Computed values

In3AsS3 (Cm) | r2SCAN | V/N 28.1 Å³ per atom
tetragonal HfFeAuSi₂ (I4̄m2) | PET-OMat-S (machine-learned potential) | V/N 15.3 Å³ per atom
tetragonal VFe₂Pt₉ (P4/mmm), neutral vanadium antisite on the iron site, 48-atom cell, from the pure elements | r2SCAN | E_form -0.86 eV
monoclinic ordered LaAl₀.₇₅Ga₀.₂₅ (C2/m) | LDA (remark: doubtful: it includes the strain energy of another functional's geometry) | ΔH_mix relative to LaAl (Cmcm) and LaGa (Cmcm) 9.784 meV/atom
cubic Cs₂KInCl₆ (Fm3̄m), Cd_In, 1 in 4 | r2SCAN | substitutional energy 2.77 eV
orthorhombic W₄Re₃MoSn₄ (Amm2) | SevenNet-l3i5 (machine-learned potential) | heat of formation 0.15 eV atom⁻¹
tetragonal Ti₂Pt₉Zn (P4/mmm), neutral V_Pt (site 2 of 4), 24-atom cell, from the pure elements | r²SCAN+D3(BJ)-ATM | E_form 2.08 eV
Ta3W4Mo (P4/mmm), (110) surface, 6.8 Å film | r²SCAN+SOC (remark: doubtful) | DOS within ~0.2 eV of EF 0.858 states/eV per atom